DFT results

According to r2SCAN + SOC, příbramite (copper antimony diselenide) (remark: The undoped crystal's own electrons and holes change the coefficient by 10 μV/K or more up to 10¹⁸ per cm³ at 600 K and up to 10²⁰ at 900 K, and the second set's often at heavier doping and lower temperature too. Those values, of which some even have their sign reversed, hang on the gap, and on giving electrons and holes the same relaxation time. r2SCAN usually makes a gap too narrow. HSE06 gives these bands a gap of 1.14 eV) has a undoped Seebeck coefficient with scattering by density of states (600 K) of -454 μV/K and a undoped Seebeck coefficient with scattering by density of states (900 K) of -314 μV/K.
According to r2SCAN + SOC, CuSnSeF in P4/nmm (remark: The undoped crystal's own electrons and holes change the coefficient by 10 μV/K or more up to 10¹⁸ per cm³ at 600 K and up to 10¹⁹ at 900 K, and the second set's often at heavier doping and lower temperature too. Those values, of which some even have their sign reversed, hang on the gap, and on giving electrons and holes the same relaxation time. r2SCAN usually makes a gap too narrow. HSE06 gives these bands a gap of 1.23 eV) has a undoped Seebeck coefficient with scattering by density of states (600 K) of -567 μV/K and a undoped Seebeck coefficient with scattering by density of states (900 K) of -362 μV/K.
At the r2SCAN + SOC level, Zr₃TiS₈ in R3̄m (remark: The undoped crystal's own electrons and holes change the coefficient by 10 μV/K or more up to 10¹⁸ per cm³ at 600 K and up to 10¹⁹ at 900 K, and the second set's often at heavier doping and lower temperature too. Those values hang on the gap, and on giving electrons and holes the same relaxation time. r2SCAN usually makes a gap too narrow. HSE06 gives these bands a gap of 1.28 eV) shows a undoped Seebeck coefficient with scattering by density of states (600 K) of -311 μV/K and a undoped Seebeck coefficient with scattering by density of states (900 K) of -86 μV/K.
At the HSE06 + SOC level, TaRuP in Pnma shows a undoped Seebeck coefficient with scattering by density of states (300 K) of -7 μV/K, a undoped Seebeck coefficient with scattering by density of states (600 K) of -11 μV/K and a undoped Seebeck coefficient with scattering by density of states (900 K) of -13 μV/K.
According to r2SCAN + SOC, Rb₂CuVS₄ in Fddd (remark: The undoped crystal's own electrons and holes change the coefficient by 10 μV/K or more up to 10¹⁸ per cm³ at 900 K, and the second set's often at heavier doping and lower temperature too. Those values hang on the gap, and on giving electrons and holes the same relaxation time. r2SCAN usually makes a gap too narrow. HSE06 gives these bands a gap of 2.32 eV) has a undoped Seebeck coefficient with scattering by density of states (900 K) of 326 μV/K.
According to HSE06 + SOC, CuIn₄SbS₈ in R3m has a undoped Seebeck coefficient with scattering by density of states (300 K) of -548 μV/K, a undoped Seebeck coefficient with scattering by density of states (600 K) of -271 μV/K and a undoped Seebeck coefficient with scattering by density of states (900 K) of -189 μV/K.
According to r2SCAN + SOC, InGaS2 in I4/mcm (remark: The undoped crystal's own electrons and holes change the coefficient by 10 μV/K or more up to 10²⁰ per cm³ at 300 K, up to 10²⁰ at 600 K and up to 10²⁰ at 900 K, and the second set's often at heavier doping and lower temperature too. Those values, of which some even have their sign reversed, hang on the overlap, and on giving electrons and holes the same relaxation time. r2SCAN can close a real gap. HSE06 gives these bands no gap) has a undoped Seebeck coefficient with scattering by density of states (300 K) of -95 μV/K, a undoped Seebeck coefficient with scattering by density of states (600 K) of -87 μV/K and a undoped Seebeck coefficient with scattering by density of states (900 K) of -78 μV/K.
According to HSE06 + SOC, AgIn₂PSe₂ in I4̄m2 has a undoped Seebeck coefficient with scattering by density of states (600 K) of -676 μV/K and a undoped Seebeck coefficient with scattering by density of states (900 K) of -437 μV/K.